First-principles data

Task: estimate the r²SCAN result for Ti3ZnAlIn [I4/mmm].
Answer: cell volume per atom 17 Å3/atom

Task: estimate the GGA-PBEsol result for ordered SnS₁.₅Se₀.₂₅Te₀.₂₅ [R3m, rhombohedral].
Answer: cell volume per atom 25 Å3/atom